Simulation summary

| Crystal | Space group | observed | Method | Result |
|---|---|---|---|---|
| La4SiPTe2 | #10 | - | r2SCAN+rVV10 | La–P nearest-neighbor distance 3.03 Å; La–Si nearest-neighbor distance 3.03 Å; La–Te nearest-neighbor distance 3.28 Å |
| Cu2MoO4(SeO3) | #14 | density 4.607 g/cm³ (calculated from unit cell, X-ray) | r2SCAN+U+rVV10 | E above hull 19 meV/atom; volumetric mass density 4.69 g cm⁻³ |
| Cr2NiB2 (chromium nickel boride) | #127 | - | r2SCAN | modulus of the nickel nuclear quadrupole coupling e²Qq/h 8.52 MHz; highest Ni NQR frequency 4.26 MHz; Vzz(B) 0.22 ×10²¹ V/m²; boron electric field gradient (EFG) asymmetry parameter 0.24; modulus of the boron nuclear quadrupole coupling e²Qq/h 0.216 MHz; highest B NQR frequency 0.109 MHz |
| Nb5Te8 | P312 | - | r2SCAN+rVV10 | net spin magnetic moment including spin–orbit interaction 0.32 μB per formula unit |
| C14H14B2N2O12Pt | P-1 | - | r2SCAN+rVV10 | effective mass of holes in the a direction 0.60 mₑ |
| Mn-Pd-Pt compound Mn2Pd3Pt7 | #69 | - | r2SCAN | N(EF) including spin-orbit coupling 1.06 per eV per atom |
| NaAl(SeO4)2 | #12 | - | r2SCAN | elastic modulus c44 37.3 GPa; elastic modulus c55 22.2 GPa; elastic modulus c66 49.4 GPa; elastic modulus c15 -11.7 GPa; elastic modulus c25 -8.5 GPa; elastic modulus c35 -5.7 GPa |
| Hf4MnN2 (hafnium manganese nitride) | #63 | - | r2SCAN | average spin moment per Mn atom including induced moments 1.75 μB |